Calculated properties

Compound; Symmetry; Theory; Remark; Magnetic moment per atom [μB per atom]
BaCaPd2O5; P2_1; DFT-r2SCAN; -; 0.00
V7WO16; Cm; r²SCAN+U; -; 0.38
VSiF7; P-3; r²SCAN+U+rVV10; the magnetic order is undecided; 0.22
HfCO4; P1; r²SCAN+rVV10; -; 0.00
Ge3Se4; P-3; r²SCAN+rVV10; -; 0.00
Cu10W8O29; C2/m; DFT-HSE06; -; 0.00
CuMg4O5; I4/mmm; DFT-r2SCAN; the magnetic order is undecided; 0.10
Ca2CuSnGeAs; R3m; DFT-r2SCAN; -; 0.00
BiMg2Se3F; R-3; r²SCAN+rVV10; -; 0.00
Co3NiPt5; Cmcm; DFT-r2SCAN; -; 1.02
FeIn2GaAlO6N; P6_3mc; r²SCAN+U; -; 0.00
Mg5TiO6; P-3m1; DFT-r2SCAN; -; 0.00
RuSi; P63/mmc; r²SCAN+rVV10; -; 0.00
Sc2W; P4/nmm; DFT-r2SCAN; the magnetic order is undecided; 0.58
ordered Ba0.5Ca0.5S; P4/n; DFT-r2SCAN; -; 0.00
MgMn7H6; Fm-3m; DFT-r2SCAN; -; 0.00